the reaction Ru(EtCp)(dmpd)* → Ru(EtCp)* + dmpd* on Ru(0001) precovered with 10.1 H per nm², 1.59 nm² cell, dmpd: 2,4-dimethylpentadienyl by harmonic transition-state theory on optB88-vdW//rev-vdW-DF2 (remark: the same calculation in rev-vdW-DF2 missed its lab check on clean surfaces' barriers; the search may have missed a lower arrangement of the layer; only an estimate, as no saddle converged; may be too fast, as any rise to the separated fragments isn't counted; further bonds break past the saddle) => log₁₀ of the forward rate constant kf (s⁻¹) at 200 °C 5.6, log₁₀ of the forward rate constant kf (s⁻¹) at 300 °C 6.9, log₁₀ of the forward rate constant kf (s⁻¹) at 400 °C 7.9
reaction MoHCp2* → MoH(Cp)* + (Cp)* on Si-terminated Mo3Si(110) by RPBE//rev-vdW-DF2 => forward activation barrier from the adsorbed reactant 0.39 eV
low-density amorphous InGaZnO4 (4.75 g/cm³), In atom (bonded to 5 O; 3.90 Å from the defect) at an O vacancy holding one H (charge -1; as H on metal; the missing O was bonded to 2 In and 1 Ga; nearest metals Ga at 1.9 Å, In at 2.0 Å, In at 2.2 Å, Zn at 3.3 Å and Zn at 3.4 Å) by r2SCAN (remark: not checked against measurements; a learned potential made the glass; the structure isn't a minimum in HSE06; metals trap two of the electrons, and in HSE06 such forms are almost never as stable as charge +1; without the cell's charged background, about 0.2 eV higher per unit of positive charge; with the core hole its sign may differ) => initial-state ΔBE(In 1s) vs. the In mean in the defect-free film 0.17 eV, initial-state In 1s core-level shift (CLS) from the same atom's binding energy in the pristine structure 0.19 eV
gaseous AlMe2Cl, name: chlorodimethylaluminium (DMAC) by binary-encounter-Bethe (BEB) theory on Hartree-Fock orbitals with an ωB97M-V threshold (remark: not checked against measurements) => maximum total electron ionization cross section σ_max 12.0 Å², incident electron energy at maximum ionization cross section 68 eV
the gas-phase ion-pair formation e⁻ + In(SiH3) → In⁺ + SiH3⁻ + e⁻ by PBE0-D3(BJ)//ωB97X-D3(BJ) (remark: not checked against measurements) => thermodynamic threshold energy at 0 K 6.53 eV
K2Cu5Te5 (Cmcm), r2SCAN structure, axes a < b < c by r2SCAN + Boltzmann transport with a constant relaxation time (remark: this method missed its lab check on Hall coefficients for a constant mean free path; without dispersion, so weakly bound layers or chains may lie too far apart; a component's sign depends on the scattering that is assumed; may not be converged; so anisotropic that a polycrystal's value can lie far from the mean; numerically unsure, as it hardly conducts in one direction) => low-field Hall coefficient R0 for H ∥ a at T = 295 K -130 ×10⁻¹⁰ m³/C, ordinary Hall coefficient R0 at 295 K in a weak field parallel to b (negative for electron-like carriers) 19.3 ×10⁻¹⁰ m³/C, low-field ordinary Hall coefficient RH at 295 K for B ∥ c -4.90 ×10⁻¹⁰ m³/C, orientationally averaged weak-field ordinary Hall coefficient at 295 K -38.4 ×10⁻¹⁰ m³/C
gas-phase dissociative electron attachment e⁻ + Ru(EtCp)Me → Ru(EtCp) + CH3⁻ by r2SCAN-D4//ωB97X-D3(BJ) (remark: not checked against measurements) => thermodynamic threshold energy at 0 K 3.07 eV
isolated system of one neutral argon atom and one neutral scandium atom, lowest electronic state found, spin-unrestricted by scalar-relativistic r2SCAN (remark: spin-contaminated, so the true ground state's may differ) => net number of unpaired electrons at 0.45 Å 1, net number of unpaired electrons at 2.2 Å 1, net number of unpaired electrons at 2.4 Å 1, net number of unpaired electrons at 2.6 Å 1, net number of unpaired electrons at 2.8 Å 1, net number of unpaired electrons at 3 Å 1
a-Ga-Zn-O (cation ratio Ga:Zn = 1:2), O atom (bonded to 1 Ga and 3 Zn; 2.65 Å from the defect) at an O vacancy holding one H (charge +1; as H on metal; the missing O was bonded to 2 Ga and 1 Zn; nearest metals Ga at 1.7 Å, Zn at 2.9 Å, Ga at 3.0 Å, Zn at 3.4 Å and Zn at 3.4 Å) by LAK on r2SCAN geometries (remark: such values missed their lab check; a learned potential made the glass) => ¹⁷O C_Q 2.22 MHz
(2×1)-reconstructed Ge(100) surface with each dimer capped by one OH and one H and all OH on the same side of the row, band of the symmetric C-H stretch of CH2 bonded to C and N (2 modes per cell) at the reacting site after the step O-H* + Hf(NEtMe)4 → O-Hf(NEtMe)3* + HNEtMe, 1.3 nm² cell by r2SCAN+rVV10 (remark: the product may have lower forms) => mean internuclear distance r of the bonds taking part in the stretch 1.104 Å, Cartesian force constant of the bonded pair projected onto the bond axis 26.5 eV/Å²
hydrogenated amorphous silicon nitride (SiN:H) with 20% H (modelled as Si44N62H26), reaction Si-N + H2 → Si-H + H-N of one molecule with one Si-N bond, at one 1.71 Å bond picked as typical, with the attacked Si bonded to 4 N, and the leaving N to 3 Si at angles of 117° and 126° to the bond by r2SCAN+rVV10 (remark: this method missed its lab check on reaction energies; the glass is a bond-switching model; the attacked bond doesn't fully break) => ΔE_rxn (vs. free molecule + empty glass, negative = favourable) 2.00 eV
gas-phase oxidative addition MoCp2 + SiH2Cl2 → Mo(SiH2Cl)Cp2Cl by ωB97M-V//ωB97X-D3(BJ) (remark: this method missed its lab check on transition metals' reaction enthalpies) => ΔH_rxn at 298 K -125.1 kJ/mol, ΔGr at 1 bar and 100 °C -48.1 kJ/mol, ΔGr at 1 bar and 200 °C -27.6 kJ/mol, ΔGr at 1 bar and 300 °C -7.3 kJ/mol, ΔGr at 1 bar and 400 °C 12.9 kJ/mol
amorphous TiO2 with 4.1 OH per 100 Å² of surface, reaction Ru(cymene)(chd) → Ru(cymene)* + chd (Ru(cymene)(chd) = (1,3-cyclohexadiene)(p-cymene)ruthenium), 1.46 nm² cell, gas at 10 Pa by transition-state theory on rev-vdW-DF2//r2SCAN+rVV10 (remark: this method missed its lab check on sticking probabilities; a higher saddle may lie on the way; a lower path may exist; a spin crossing wasn't calculated; one patch of a glass that a learned potential made; the saddle covers only part of the step; with estimated vibrations) => log10 of the first-order rate constant for reaction of the adsorbed species, in s⁻¹, at 250 °C -5.8
non-crystalline Si3N4 with 4.3 surface NH2 and 4.3 surface NH per square nanometer, reaction N-H* + HfCp(NMe2)3 → N-Hf(C5H5)(NMe2)2* + HNMe2 (HfCp(NMe2)3 = (cyclopentadienyl)tris(dimethylamido)hafnium) at a full inhibitor layer of 1,2,4-triazole (bound by triazole + NH2* → C2H2N3* + NH3; 3.4 per nm²), less one molecule per cell,, 1.16 nm² cell by r2SCAN+rVV10 (remark: not checked against measurements; a lower path may exist; an unconfirmed saddle; its edge-sharing tetrahedra may be unusually reactive; one patch of a glass that a learned potential made; the slab has a lower form) => ETS − E(separated reactants) 0.22 eV, surface reaction barrier starting from the adsorbed state 1.37 eV, ΔETS = ETS(with inhibitor) − ETS(without inhibitor), best site on each surface 0.70 eV
amorphous In-Ga oxide (In:Ga = 1:5), Ga atom (bonded to 4 O; 2.28 Å from the defect) at an O vacancy (charge +2; the missing O was bonded to 3 Ga; nearest metals Ga at 2.0 Å, Ga at 2.2 Å, Ga at 2.3 Å, Ga at 3.2 Å and Ga at 3.9 Å) by r2SCAN (remark: not checked against measurements; a learned potential made the glass; without the cell's charged background, about 0.2 eV higher per unit of positive charge; with the core hole its sign may differ) => initial-state ΔBE(Ga 1s) vs. the Ga mean in the defect-free film 0.42 eV, initial-state Ga 1s core-level shift (CLS) from the same atom's binding energy in the pristine structure 0.69 eV
a (110) superlattice of rutile TiO2 and ZrO2, 2 and 1 cation planes in turn, stress-free, space group P-1, the ideal rutile cell's axes a ≤ b, single domain at 0 K and fixed strain by r2SCAN+rVV10 with PBEsol's Born charges and ε∞ (remark: this method missed its lab check; the rutile cell can't hold a distortion that may lower it; undoped rutile TiO2 comes out much too soft) => minimum eigenvalue of the total (electronic + ionic) dielectric tensor 25.9, intermediate principal static relative permittivity 73.1, maximum static dielectric eigenvalue ε_max 115